Calculated properties

r²SCAN predicts that a (11-20) slab of AcCuTeO6 in P312 (d_slab = 7.8 Å) has an E_vac − E_VBM of 6.39 eV.

SG4 predicts that Au replacing Ag (Au(Ag)) in La2AgCu in Pmn21 (1/8 substitution) has a density of states within about 0.4 eV of the Fermi energy of 0.964 states/eV per atom.